B3LYP-D4/C-PCM with no outer waters run on [Zr(O2)(OH)2(H2O)2](aq), roughly trigonal prismatic, singlet, ligand bound by 2 O; ligand, in any protonation state: peroxide finished: Zr–O(ligand) bond length = 2.032 Å, Zr–OOH distance = 2.012 Å, Zr–OH₂ distance = 2.315 Å